First-principles data

V_O + Cl near the interface of a-SiO2 on a-InGaZnO4 (model 2), in the amorphous SiO2, 0.4 Å away from interface 1 / r2SCAN (remark: one site in one model; includes a wider rearrangement of the stack; not checked against measurements) / binding energy (positive if bound) relative to a free Cl atom (charge +1 before and after) 4.55 eV / binding energy (positive if bound) relative to a free Cl atom (Fermi level at the VBM of amorphous InGaZnO4) 3.70 eV / binding energy (positive if bound) relative to a free Cl atom (Fermi level at mid-gap of amorphous InGaZnO4) 4.43 eV / binding energy (positive if bound) relative to a free Cl atom (Fermi level at the CBM of amorphous InGaZnO4) 3.68 eV
oxygen vacancy with incorporated chlorine near the interface between amorphous Al2O3 and the amorphous InGaZnO4 beneath it, in the amorphous InGaZnO4, 1.5 Å away from interface 1 / HISS (remark: one site in one model; the carrier is trapped on other atoms nearby; not checked against measurements) / binding energy (positive if bound) relative to a free Cl atom (charge +1 before and after) 4.13 eV / binding energy (positive if bound) relative to a free Cl atom (Fermi level at the CBM of amorphous InGaZnO4) 3.76 eV
Si dangling bond (backed by three Si) with added Cl near the interface of nitrided SiO2 on Si(001), 1.4 Å deep in Si, measured from interface 1 / HISS (remark: one site in one model; the site was built around H, so may be tight; a lower structure may be missing; not checked against measurements) / binding energy (positive if bound) relative to a free Cl atom (charge 0 before and after) 3.81 eV / binding energy (positive if bound) relative to a free Cl atom (Fermi level at the VBM of Si) 3.78 eV / binding energy (positive if bound) relative to a free Cl atom (Fermi level at mid-gap of Si) 3.81 eV / binding energy (positive if bound) relative to a free Cl atom (Fermi level at the CBM of Si) 3.57 eV
Ga dangling bond (backed by two As and one O) with added Cl near the interface of Al2O3 on cation-terminated In0.5Ga0.5As(001), depth 0.4 Å in In0.5Ga0.5As from interface 1, upper cation-terminated In0.5Ga0.5As(001)/Al2O3 interface / HISS (remark: one site in one model; the site was built around H, so may be tight; a lower structure may be missing; not checked against measurements) / binding energy (positive if bound) relative to a free Cl atom (charge 0 before and after) 3.99 eV / binding energy (positive if bound) relative to a free Cl atom (Fermi level at the VBM of In0.5Ga0.5As) 2.98 eV / binding energy (positive if bound) relative to a free Cl atom (Fermi level at mid-gap of In0.5Ga0.5As) 3.40 eV / binding energy (positive if bound) relative to a free Cl atom (Fermi level at the CBM of In0.5Ga0.5As) 3.82 eV